v2-sregTM predicts that a germanium-for-antimony substitution (Ge$_{Sb}$) in rhombohedral LiCa$_{3}$SbO$_{6}$ in #167 (sublattice concentration 1/4) has a total spin moment m$_{s}$ of the cell of 1 μB and a max. atomic spin moment m$_{s}$ of 0.097 μB.
r2SCAN+rVV10 gives a neutral As interstitial in AgNi2AsO6 in R3 (40-atom cell) a total spin moment m$_{s}$ of the cell of 13 μB and a max. atomic spin moment m$_{s}$ of 1.634 μB.
PBEsol+D3 gives a neutral P vacancy (next to 2 Al and 2 Ga) in GaAl2P2As in Cm (36-atom cell) (remark: doubtful) a total spin moment m$_{s}$ of the cell of 0.079 μB and a max. atomic spin moment m$_{s}$ of 0.017 μB.
SCAN gives a lithium-for-indium substitution (Li$_{In}$) in corundum-type In$_{2}$O$_{3}$ in #167 (25% Li doping) a total spin moment m$_{s}$ of the cell of 2 μB and a max. atomic spin moment m$_{s}$ of 0.368 μB.
r²SCAN predicts that a neutral P vacancy in CuZnP2O7 in C2 (33-atom cell) has a total spin moment m$_{s}$ of the cell of 6 μB and a max. atomic spin moment m$_{s}$ of 1.406 μB.
PBEsol predicts that a sodium-for-vanadium substitution (Na$_{V}$) in zircon-type LuVO$_{4}$ (sublattice concentration 1/6) has a total spin moment m$_{s}$ of the cell of 4 μB and a max. atomic spin moment m$_{s}$ of 0.714 μB.
PBEsol predicts that a copper-for-nickel substitution (Cu$_{Ni}$) in tetragonal MnPd$_{6}$Ni in #123 (sublattice concentration 1/4) (remark: doubtful) has a total spin moment m$_{s}$ of the cell of 22.65 μB.
r²SCAN gives a neutral Ti-on-S antisite (4-fold site) in a sheet of TiS3 (32-atom cell) a total spin moment m$_{s}$ of the cell of 2 μB and a max. atomic spin moment m$_{s}$ of 0.670 μB.
rVV10 predicts that a neutral Bi vacancy in MgBi2Te4 in R-3m (28-atom cell) (remark: doubtful: the moment doesn't fit the electron count, so bands are partly filled on this k-mesh) has a total spin moment m$_{s}$ of the cell of 1.231 μB and a max. atomic spin moment m$_{s}$ of 0.203 μB.
HSE06 predicts that a silver-for-platinum substitution (Ag$_{Pt}$) in cubic TiMnPtAl in #216 (sublattice concentration 1/8) (remark: doubtful) has a total spin moment m$_{s}$ of the cell of 0.250 μB and a max. atomic spin moment m$_{s}$ of 0.031 μB.
r²SCAN predicts that Te substituting for Br in Cs2HfBrI5 in I4mm (1 in 4) has a total spin moment m$_{s}$ of the cell of 1 μB and a max. atomic spin moment m$_{s}$ of 0.467 μB.
r²SCAN predicts that Li substituting for Cu (site 1 of 2) in BaCu3O4 in Cmmm (8.33% Li) has a total spin moment m$_{s}$ of the cell of 4 μB and a max. atomic spin moment m$_{s}$ of 0.538 μB.
PBEsol predicts that a hafnium-for-vanadium substitution (Hf$_{V}$) in monoclinic Na$_{3}$VF$_{6}$ (sublattice concentration 1/4) has a total spin moment m$_{s}$ of the cell of 7 μB and a max. atomic spin moment m$_{s}$ of 1.869 μB.
PBEsol gives neutral antisite barium on the sodium sublattice (Ba$_{Na}$) (11-fold site) in rhombohedral Na$_{4}$BaAs$_{2}$ in #166 (cell size N$_{atoms}$ = 28) (remark: doubtful) a total spin moment m$_{s}$ of the cell of 0.173 μB and a max. atomic spin moment m$_{s}$ of 0.008 μB.
PBEsol gives a neutral bromine vacancy (V$_{Br}$) in monoclinic BaO$_{6}$Br$_{2}$ in #15 (cell size N$_{atoms}$ = 36) a total spin moment m$_{s}$ of the cell of 1 μB and a max. atomic spin moment m$_{s}$ of 0.305 μB.
r2SCAN+rVV10 predicts that a manganese-for-iron substitution (Mn$_{Fe}$) (site 2 of 3) in monoclinic Li$_{4}$NbFe$_{3}$O$_{12}$ in #3 (sublattice concentration 1/6) (remark: not the ground state) has a total spin moment m$_{s}$ of the cell of 19 μB and a max. atomic spin moment m$_{s}$ of 2.563 μB.
r²SCAN predicts that a neutral S-on-As antisite in KAsS3 in P21 (30-atom cell) has a total spin moment m$_{s}$ of the cell of 1 μB and a max. atomic spin moment m$_{s}$ of 0.241 μB.
PBEsol predicts that a germanium-for-cobalt substitution (Ge$_{Co}$) in a sheet of CoAlCl$_{6}$ (sublattice concentration 1/4) has a total spin moment m$_{s}$ of the cell of 1 μB and a max. atomic spin moment m$_{s}$ of 0.270 μB.
LDA predicts that a neutral fluorine vacancy (V$_{F}$) (site 1 of 3) in monoclinic KTeOF$_{3}$ in #4 (cell size N$_{atoms}$ = 24) has a total spin moment m$_{s}$ of the cell of 1.001 μB and a max. atomic spin moment m$_{s}$ of 0.319 μB.
r2SCAN+rVV10 gives Cd substituting for Li (3-fold site) in Li2O in Pnma (1 in 32) a total spin moment m$_{s}$ of the cell of 1 μB and a max. atomic spin moment m$_{s}$ of 0.164 μB.
WC predicts that a silver-for-cadmium substitution (Ag$_{Cd}$) (next to 1 S and 3 Te) in rhombohedral MgCdSTe in #160 (sublattice concentration 1/8) (remark: doubtful: the moment doesn't fit the electron count, so bands are partly filled on this k-mesh) has a total spin moment m$_{s}$ of the cell of 0.556 μB and a max. atomic spin moment m$_{s}$ of 0.131 μB.
r2SCAN+D3(BJ) gives a chlorine-for-oxygen substitution (Cl$_{O}$) (site 1 of 3) in tetragonal Ba$_{2}$CuSi$_{2}$O$_{7}$ in #113 (sublattice concentration 1/28) a total spin moment m$_{s}$ of the cell of 3 μB and a max. atomic spin moment m$_{s}$ of 0.628 μB.
r²SCAN gives an iron-for-platinum substitution (Fe$_{Pt}$) in tetragonal PtAuCuIn in #119 (sublattice concentration 1/8) (remark: doubtful) a total spin moment m$_{s}$ of the cell of 2.775 μB.
LDA predicts that a rhenium-for-zinc substitution (Re$_{Zn}$) in ZnTe (sublattice concentration 1/16) has a total spin moment m$_{s}$ of the cell of 0.999 μB and a max. atomic spin moment m$_{s}$ of 0.629 μB.